Calculated properties

r2SCAN+rVV10 predicts that a 5-atom Cu cluster on bare GaAs(110) (lowest form found, unreacted with the surface) (remark: this method missed its lab check; an atom lies within the surface; may include a change of the surface itself; rests on an intact structure that is metastable against reacting with the surface) has an energy to detach one atom as an isolated adatom of 0.82 eV.
RPBE gives Ta_4 cluster on the clean TaC(100) surface (lowest-energy isomer identified, without surface reaction) (remark: the same calculation in r2SCAN+rVV10 missed its lab check; rests on an intact structure that is metastable against reacting with the surface) an energy to detach one atom as an isolated adatom of 3.27 eV.
PBEsol predicts that a 5-atom Ag cluster on bare Ge(100), with buckled dimers (p(2×2)) (lowest form found, unreacted with the surface) (remark: the same calculation in r2SCAN+rVV10 missed its lab check; may include a change of the surface itself; an atom lies within the surface) has an energy to detach one atom as an isolated adatom of 0.59 eV.
r2SCAN+rVV10 gives 6-atom Sn cluster on H-passivated Si(111) with one H per surface Si atom (lowest-energy isomer identified, without surface reaction) (remark: this method missed its lab check; rests on an intact structure that is metastable against reacting with the surface) an energy to detach one atom as an isolated adatom of 2.82 eV, an energy to split into adsorbed clusters of 4 and 2 atoms of 3.71 eV and an energy to split into adsorbed clusters of 3 and 3 atoms of 4.08 eV.
PBEsol predicts that Mg4/Cu(111) (lowest-energy isomer identified, without surface reaction) (remark: the same calculation in r2SCAN+rVV10 missed its lab check; the program warned about an electronic state) has an energy to detach one atom as an isolated adatom of -0.10 eV.
RPBE gives a 6-atom Al cluster on bare θ-TaN(0001), ending in Ta (lowest form found, unreacted with the surface) (remark: the same calculation in r2SCAN+rVV10 missed its lab check; a larger cell may hold a lower, longer shape) an energy to detach one atom as an isolated adatom of 0.98 eV and an energy to split into adsorbed clusters of 4 and 2 atoms of 1.67 eV.
r2SCAN+rVV10 gives Ni6/Ru(0001) (lowest-energy isomer identified, without surface reaction) (remark: this method missed its lab check; the program warned about an electronic state) an energy to detach one atom as an isolated adatom of 0.74 eV.
PBEsol gives a 6-atom Cu cluster on α-cristobalite SiO2(101) with 4.9 Si-H per nm² (lowest form found, unreacted with the surface) (remark: the same calculation in r2SCAN+rVV10 missed its lab check; rests on an intact structure that is metastable against reacting with the surface; the program warned about an electronic state; a cluster changed between flat and heaped in this method; the flat form isn't level) an energy to detach one atom as an isolated adatom of 3.32 eV.
PBEsol gives a 3-atom copper cluster supported on β-Si3N4(10-10) bearing 4.5 NH2 and 4.5 NH per square nanometre (lowest-energy isomer identified, without surface reaction) (remark: the same calculation in r2SCAN+rVV10 missed its lab check; may include a change of the surface itself; an atom lies within the surface) an energy to detach one atom as an isolated adatom of 1.26 eV.
PBEsol gives Mo_3 cluster supported on a WSe2 monolayer (lowest-energy isomer identified, without surface reaction) (remark: the same calculation in r2SCAN+rVV10 missed its lab check; rests on an intact structure that is metastable against reacting with the surface) an energy to detach one atom as an isolated adatom of 3.29 eV.
rev-vdW-DF2 gives Au_4 on hydroxylated α-Al2O3(0001) (15.3 bridging OH nm⁻²) (lowest-energy isomer identified, without surface reaction) (remark: the same calculation in r2SCAN+rVV10 missed its lab check; may include a change of the surface itself) an energy to detach one atom as an isolated adatom of 2.24 eV.
r2SCAN+rVV10 gives Ti ad-cluster of 4 atoms on a freestanding MoS2 sheet one layer thick, lacking one in 16 of its top S atoms (lowest-energy isomer identified, without surface reaction) (remark: this method missed its lab check; each separated part has a vacancy of its own; rests on an intact structure that is metastable against reacting with the surface; the program warned about an electronic state; the flat form isn't level) an energy to detach one atom as an isolated adatom of -1.22 eV.